| formula | space group | theory | remark | highest-frequency Γ mode without LO–TO splitting [cm⁻¹] |
|---|---|---|---|---|
| LaCuGa2Al | I-4m2 | PET-OMat-S (machine-learned potential) | without LO-TO splitting | 282 |